Within DFT (r2SCAN), Ba2YV3O11 (space group P21/c) is found to have an average volume per atom of 15.1 Å3/atom.